Simulation summary

formula, symmetry, theory, calculated band gap [eV]
Li5ReO6, C2/m, DD-r2SCANH with spin-orbit coupling, 4.43
IrGeAs3, P21, DFT-r2SCAN, 0.37
NiSiSe, Pca21, DD-r2SCANH with spin-orbit coupling, 0.33
RbTlIn₃Br₅, "P1, #1", DFT-HSE06, 2.45